Computed values

| compound | symmetry | system | method | remark | result |
|---|---|---|---|---|---|
| YZn3 | Pnma | - | r²SCAN | - | wavelength (dip in reflectance) 500 nm; reflectance (dip in reflectance) 53 % |
| LiTlMoO4 | Cm | - | r²SCAN | - | nearest neighbours (Mo–O) 1.76 Å; nearest neighbours (Li–O) 1.92 Å; nearest neighbours (Tl–O) 2.61 Å |
| Rb<sub>2</sub>KMn<sub>2</sub>F<sub>7</sub> | I4/mmm | - | r2SCAN+U | - | gap slope with pressure 17.9 meV/GPa; calculated gap slope with log volume -0.92 eV; calculated least direct gap slope with log volume -0.91 eV; log moment slope with log volume 0.05; hydrostatic bulk modulus 51.7 GPa |
| ZnAlF<sub>5</sub>·2H<sub>2</sub>O | Imma | - | r²SCAN | - | hole mass (along c) 2.7 m_e; hole mass (along b) 5.4 m_e |
| Li<sub>4</sub>Tb<sub>3</sub>ErS<sub>8</sub> | R-3m | - | r²SCAN | - | energy above hull 1 meV/atom; density 4.72 g/cm³ |
| Ag<sub>2</sub>In | I4/mmm | - | r²SCAN | - | mean Bader charge (Ag) -0.18 e; mean Bader charge (In) 0.36 e |
| RhAuBi<sub>2</sub> | P-3m1 | - | r²SCAN | metallic, and in good metals electrons carry most of the heat | bulk over shear modulus 3.89; longitudinal sound speed 3.18 km/s; transverse sound speed 1.39 km/s; mean sound speed 1.57 km/s; Debye temperature 164 K; minimum lattice thermal conductivity 0.41 W/(m K) |
| Ce<sub>3</sub>Au<sub>6</sub>Sn<sub>5</sub> | Pmmn | - | r²SCAN | - | states at the Fermi level 0.41 per eV per atom |
| Mn2CoNi | P4/mmm | - | r²SCAN | - | mean interband ε2 from 800 to 2500 nm 29 |
| Ba<sub>2</sub>Ga<sub>3</sub>Sn | Pmm2 | - | r²SCAN | - | absorption of a small sphere in water (400 to 700 nm) 13 μm²/μm³; absorption of a small sphere in water (700 to 1350 nm) 4.4 μm²/μm³ |
| Na<sub>2</sub>Pb(SeO<sub>4</sub>)<sub>2</sub> | R-3m | - | r2SCAN shifted to the HSE06 gap | - | onset of direct absorption at 1 per μm 5.73 eV; calculated onset above band gap 0.72 eV; onset of direct absorption at 10 per μm 5.81 eV; direct absorption at 589 nm 0.00 per μm; efficiency of an ideal solar cell 0.5 μm thick by direct absorption 0.0 % |
| Tl<sub>2</sub>PbHgO<sub>2</sub> | P2<sub>1</sub>/m | - | r2SCAN+rVV10 | - | nearest neighbours (Tl–O) 2.30 Å; nearest neighbours (Pb–O) 2.32 Å; nearest neighbours (Tl–Hg) 3.26 Å |
| Rb<sub>2</sub>KCeCl<sub>6</sub> | P2<sub>1</sub>/c | - | r2SCAN+U | - | electrons per atom (filled shells, Rb 4p) 6.0; band centre from the valence band top (filled shells, Rb 4p) -10.53 eV; electrons per atom (filled shells, K 3p) 6.0; band centre from the valence band top (filled shells, K 3p) -13.10 eV; electrons per atom (filled shells, Ce 5d) 1.6; electrons per atom (filled shells, Ce 4f) 1.2 |
| TiVSe<sub>4</sub> | C2/m | - | r2SCAN+rVV10 | - | plasma frequency 2.04 eV; rms Fermi velocity 3.63 ×10⁵ m/s; resistivity times mean free path 48.5 ×10⁻¹⁶ Ω m²; lowest plasma frequency 0.92 eV; highest plasma frequency 2.45 eV; resistivity times mean free path along best axis 33.9 ×10⁻¹⁶ Ω m² |
| C<sub>18</sub>H<sub>14</sub>Cl<sub>2</sub>N<sub>2</sub>Zn | P-1 | - | r2SCAN+rVV10 | - | electron mass (at 17° from [1−11]) 6.4 m_e; electron mass (at 19° from [10−1]) 18 m_e; electron mass (at 19° from b) 19 m_e |
| Ca<sub>3</sub>Au<sub>3</sub>Sn | C2/m | Mössbauer hyperfine parameters of 119Sn | r²SCAN | - | isomer shift against CaSnO3 or SnO2 (Sn) 1.95 mm/s; quadrupole splitting (Sn) -0.94 mm/s; field gradient Vzz (Sn) 11.3 ×10²¹ V/m²; field gradient's asymmetry (Sn) 0.12 |